DFT results

compound; space group; functional; remark; alloy formation enthalpy from the P-43m parent compounds SnHg₃S₄ and SnZn₃S₄ [meV per atom]
tetragonal SnZnHg₂S₄ (tin zinc mercury sulfide); P-42m; DFT-PBEsol; doubtful: the cell and its end members may not have kept one structure; -4.590